Calculated properties

When Sn substituting for Sb (site 2 of 2) in In3GaP2Sb2 in P1 (1 in 8) is calculated with MS1 (remark: doubtful: it includes the strain energy of another functional's geometry), the substitution energy E_sub is 0.67 eV.